Calculated properties

- F-Si(100) surface (2×1, 1 F on each dimer atom), etch step (*O)(*Si)(*SiF)SiF + HF(g) → (*O)(*Si)SiF2 + *SiHF (HF breaking the Si-Si dimer bond; O inserted in one of its back bonds), A_cell = 1.18 nm²: RPBE//r²SCAN+rVV10 (remark: r2SCAN+rVV10 missed its lab check on barriers) activation barrier (from the adsorbed state) 1.44 eV, transition-state energy (relative to the separated reactants) 1.46 eV, reverse barrier 2.74 eV
- amorphous SiO2 with 4.1 OH per nm², reaction OH* + OctSH → C8H17S* + H2O (OctSH = 1-octanethiol), 2.90 nm² cell: rev-vdW-DF2//r²SCAN+rVV10 (remark: r2SCAN+rVV10 missed its lab check on barriers; one patch of a glass that a learned potential made; the slab has a lower form) activation barrier (from the adsorbed state) 1.66 eV, transition-state energy (relative to the separated reactants) 0.66 eV
- clean surface of amorphous InGaZnO4, etch step (*Cl)(*O)2ZnCl → the surface without it + ZnCl2(g) (ZnCl2 leaving; once the site has reacted with 2 HCl), 1.16 nm² slab cell: HSE06-D3(BJ)//r²SCAN+rVV10 (remark: not checked against measurements; one patch of a glass that a learned potential made; the products lie above the transition state; the saddle covers only part of the step) activation barrier 0.05 eV
- a-Si3N4 with an areal density of 4.3 per nm² for NH2 and 4.3 per nm² for NH, reaction C2H7ClNSi* + H* → C2H8ClNSi at a full inhibitor layer of dichlorodimethylsilane (bound by SiMe2Cl2 + H* → SiC2H6Cl* + HCl; 2.6 per nm²), in-plane cell area 1.16 nm²: r²SCAN+rVV10 (remark: this method missed its lab check on layers' densities and losses; its edge-sharing tetrahedra may be unusually reactive; one patch of a glass that a learned potential made; the products lie above the transition state; the slab has a lower form) activation barrier 2.40 eV
- dimerized Si0.5Ge0.5(100)-(2×1) with all dimer atoms singly capped by fluorine, etch step (*Si)2SiF2 + HF(g) → (*Si)SiF3 + *SiH (HF breaking the Si-Si back bond; once the site has reacted with 1 F2), Si site with initial bond lengths Si–F 1.59 and 1.59 Å, Si–Si 2.33 and 2.34 Å, cleavage of the 2.34 Å bond, 1.22 nm² surface cell: RPBE//r²SCAN+rVV10 (remark: r2SCAN+rVV10 missed its lab check on barriers; one random arrangement of the alloy) activation barrier (from the adsorbed state) 1.49 eV, transition-state energy (relative to the separated reactants) 1.47 eV, reverse barrier 2.24 eV
- α-Al2O3(0001), hydroxylated, 15.3 bridging OH groups/nm², reaction O-H* + Ru(EtCp)2 → O-Ru(EtCp)* + EtCpH (first ligand exchange), in-plane supercell area 1.37 nm²: RPBE//r²SCAN+rVV10 (remark: r2SCAN+rVV10 missed its lab check on barriers) activation barrier (from the adsorbed state) 3.89 eV, transition-state energy (relative to the separated reactants) 4.35 eV, reverse barrier (from the adsorbed products) 0.67 eV
- clean Ge(111)-2×2 with adatoms, reaction BH3(g) → BH2* + H* (dissociative adsorption; BH2 goes to the Ge rest atom and H to the Ge adatom) at an adatom and the nearest rest atom (bare Ge and bare Ge), 1.66 nm² cell: rev-vdW-DF2//r²SCAN+rVV10 (remark: r2SCAN+rVV10 missed its lab check on barriers; other bonds change too) activation barrier (from the adsorbed state) 1.10 eV, transition-state energy (relative to the separated reactants) -0.02 eV, reverse barrier 0.32 eV
- Mo(110) with 0.9 F per nm² on its terrace, etch step *MoF3 + *F → MoF4(g) (the Mo is an adatom, and takes F from the terrace), 1.12 nm² cell: rev-vdW-DF2//r²SCAN+rVV10 (remark: not checked against measurements; a structure isn't fully relaxed; the path was followed in a higher electronic state) activation barrier 0.43 eV
- Ru (0001), bare, reaction RuO4 → RuO4* (between the inhibitors) at a full inhibitor layer of butylphosphonic acid (bound by BuPO3H2 → PC4H10O3* + ½ H2; 5.7 per nm²), less one molecule per cell,, in-plane cell area 1.57 nm²: r²SCAN+rVV10 (remark: not checked against measurements; other bonds change too; the adsorbed precursor is ionized, so this holds only at about one per cell; the reference layer relaxed to a lower form; the top may be a constrained point on the way into the layer) activation barrier (from the adsorbed state) 0.01 eV
- bare Cu(111), reaction PhNMe2 → C8H10N* + H* (by C-H scission; PhNMe2 = N,N-dimethylaniline), 0.88 nm² cell: optB88-vdW//r²SCAN+rVV10 (remark: r2SCAN+rVV10 missed its lab check on barriers) activation barrier (from the adsorbed state) 1.17 eV, transition-state energy (relative to the separated reactants) 0.08 eV
- amorphous HfO2 with 6.7 OH per nm², reaction C6H9* + H* → BuCCH at a full inhibitor layer of 1-hexyne (bound by BuCCH + OH* → C6H9* + H2O; 5.0 per nm²), 1.19 nm² cell: HSE06-D3(BJ)//r²SCAN+rVV10 (remark: r2SCAN+rVV10 missed its lab check on layers' densities and losses; one patch of a glass that a learned potential made; the reference surface relaxed to a lower form) activation barrier 0.80 eV, reaction energy (to the adsorbed products) 0.05 eV, reaction energy (to the separated products) 0.62 eV, desorption energy of the gaseous product 0.57 eV